First-principles data

Within r2SCAN meta-GGA, orthorhombic ordered Cd0.5Hg0.5S0.5Se0.25Te0.25 [Amm2] is found to have an atomic volume of 28.9 Å³ per atom.
cubic ZrCu [Pm-3m] was studied in DFT-LDA (remark: doubtful: it includes the strain energy of another functional's geometry), where its ΔHf equals -0.12 eV per atom.
Within MACE-MPA-0 (machine-learned potential), rhombohedral Al7PAs6 [R3m] is found to have a ΔHf of -0.50 eV per atom.
Within rev-vdW-DF2, orthorhombic tricarbon disulfide (C3S2) [Cmce] (shear strain of +1.5% between the [100] and [010] directions) is found to have a calculated energy band gap of 1.70 eV.
Within r2SCAN+D3(BJ), triclinic C34H44 [P-1] (remark: doubtful: the cell isn't fully relaxed) is found to have a CBM effective mass of 4.70 m₀.
Within MACE-MPA-0 (machine-learned potential), cubic MgGaCuPt [F-43m] is found to have a G_VRH of 16.65 GPa, a Hill-averaged Young's modulus of 47.57 GPa, a c11 of 111.9 GPa, a c12 of 111.1 GPa, a c44 of 53.60 GPa and a Poisson's ratio from the Hill-averaged bulk and shear moduli of 0.429.
Within rev-vdW-DF2, monoclinic ordered Ta0.5Nb0.5S2 [Cm] is found to have a mean density of states in a window of roughly ±0.4 eV centred on EF of 0.672 states/eV per atom and an energy relative to the Pm ordering of 0.738 meV atom⁻¹.
trigonal HfCr4Se8 [P-3m1] was studied in mBEEF, where its total magnetic moment per atom equals 0.90 μB/atom.
Within DFT-LDA, Ti2MgO4 spinel [Fd-3m] (-1.2% (111) biaxial strain) is found to have a mean density of states in a window of roughly ±0.4 eV centred on EF of 0.572 states/eV per atom.
orthorhombic barium indium oxide (Ba2In2O5) [Ima2] was studied in r2SCAN meta-GGA (remark: doubtful), where its harmonic average of the effective mass of holes over crystal directions equals 0.719 m₀.
Within PET-OMat-S (machine-learned potential), tetragonal Cr8Ta [I4/mmm] is found to have a wavenumber of the lowest-lying optical phonon at the Brillouin zone centre (negative if imaginary) of 133.7 1/cm.
Within r2SCAN meta-GGA, tetragonal Fe5ZrSc4 [P4/mmm] (external pressure of 4 GPa) (remark: doubtful: the run may have ended in a false, metastable or unconverged electronic or spin state) is found to have a total magnetic moment per atom of 0.41 μB/atom.
tetragonal AgCu2 [I4/mmm] (same cell size and shape as Pd2Ag) was studied in r2SCAN+SOC, where its calculated energy band gap equals 0.00 eV.
monoclinic C5H5NO3S [P2_1/c] (external pressure of 6 GPa) was studied in HSE06+D3, where its calculated minimum direct band gap equals 4.162 eV and its harmonic average of the effective mass of holes over crystal directions equals 2.415 m₀.
Within DFT-LDA, tetragonal In3NiAg12 [P4/mmm] is found to have a mean density of states in a window of roughly ±0.4 eV centred on EF of 0.375 states/eV per atom.
Within MS-PBEl, tetragonal Zn5RuSc [P4/mmm] (+1.2% (001) biaxial strain) (remark: doubtful: the differences between the cells may be largely numerical noise or rounding) is found to have an atomic volume of 17.0 Å³ per atom.
Within HSE06 hybrid DFT, orthorhombic IrYGe2 [Cmcm] (external pressure of 9 GPa) is found to have a mean density of states in a window of roughly ±0.2 eV centred on EF of 0.334 states/eV per atom.
PdSn3P4 [Pc] was studied in DFT (PBEsol), where its ΔHf equals -0.06 eV per atom.
MnAs2O6 [P-31m] (on the lattice of MnSb2O6) was studied in DFT-LDA, where its total magnetic moment per atom equals 0.55 μB/atom.
Within rSCAN, SrTa2P2O11 [Cm] (remark: doubtful: it includes the strain energy of another functional's geometry) is found to have a ΔHf of -2.98 eV per atom.
tetragonal HfK2ClBr5 [I4mm] was studied in DFT (PBEsol), where its atomic volume equals 31.5 Å³ per atom.
Within DFT (PBEsol), MgCd2Zn2O5 [P1] (P1 order) is found to have an energy relative to the Imm2 ordering of 3.502 meV atom⁻¹.
tetragonal AlVSrS4 [P4/nbm] was studied in r2SCAN meta-GGA, where its CBM effective mass equals 1.71 m₀.
Within rSCAN, cubic dipotassium disulfide (KS) [Fm-3m] (remark: doubtful: it includes the strain energy of another functional's geometry) is found to have a relative energy E_rel (reference: P-62m structure) of 691.4 meV atom⁻¹.